Simulation summary

tetragonal Ba₂Nb₅O₉ (P4/mmm), La in dilute solid solution; r²SCAN (remark: it replaces Ba); heat of solution ΔH_sol at the solubility limit: 0.83 eV; change in volume on solute incorporation: -3.1 Å³ per solute atom
Y5Si4 (Pnma), dilute Ti solute; r²SCAN (remark: it replaces Y); heat of solution ΔH_sol at the solubility limit: 0.23 eV; change in volume on solute incorporation: -12.8 Å³ per solute atom; magnetic moment of the solute atom: 1.5 Bohr magnetons
A15 Nb₃Al (Pm3̄n), V in dilute solid solution; r²SCAN (remark: it replaces Al); heat of solution ΔH_sol at the solubility limit: -0.46 eV; change in volume on solute incorporation: -1.5 Å³ per solute atom
FeB-type HfSi, Y in dilute solid solution; r²SCAN (remark: it replaces Hf); heat of solution ΔH_sol at the solubility limit: 0.60 eV; change in volume on solute incorporation: 7.9 Å³ per solute atom
orthorhombic NiB (Cmcm), Zn in dilute solid solution; r²SCAN (remark: it replaces Ni); heat of solution ΔH_sol at the solubility limit: 1.95 eV; change in volume on solute incorporation: 3.8 Å³ per solute atom
cubic Tm₆Cu₁₆Al₇ (Fm3̄m), Co in dilute solid solution; r²SCAN (remark: it replaces Cu; 4f moments left out); heat of solution ΔH_sol at the solubility limit: 0.28 eV; change in volume on solute incorporation: -0.4 Å³ per solute atom; magnetic moment of the solute atom: 1.5 Bohr magnetons
cubic Ta₄C₃N (Pm3̄m), Ge in dilute solid solution; r²SCAN (remark: it replaces Ta); heat of solution ΔH_sol at the solubility limit: 2.80 eV; change in volume on solute incorporation: 0.5 Å³ per solute atom
tetragonal V₃B₂ (P4/mbm), Cu in dilute solid solution; r²SCAN (remark: it replaces V); heat of solution ΔH_sol at the solubility limit: 1.20 eV; change in volume on solute incorporation: -1.3 Å³ per solute atom
fct CoPt, Ti in dilute solid solution; r²SCAN (remark: it replaces Co); heat of solution ΔH_sol at the solubility limit: 0.52 eV; change in volume on solute incorporation: 4.1 Å³ per solute atom; magnetic moment of the solute atom: -0.3 Bohr magnetons
rock-salt TiC (Fm3̄m), Zn in dilute solid solution; r²SCAN (remark: it replaces C); heat of solution ΔH_sol at the solubility limit: 2.64 eV; change in volume on solute incorporation: 10.9 Å³ per solute atom; vacancy–solute binding energy at the most strongly binding neighbor site: -0.12 eV
L12 Fe₃Ge, Nb in dilute solid solution; r²SCAN (remark: it replaces Fe); heat of solution ΔH_sol at the solubility limit: 0.84 eV; change in volume on solute incorporation: 7.8 Å³ per solute atom; magnetic moment of the solute atom: -0.2 Bohr magnetons
tetragonal Sr₂Cr₃As₂O₂ (I4/mmm), Co in dilute solid solution; r²SCAN (remark: it replaces Cr); heat of solution ΔH_sol at the solubility limit: 0.16 eV; change in volume on solute incorporation: -1.3 Å³ per solute atom; magnetic moment of the solute atom: 1.8 Bohr magnetons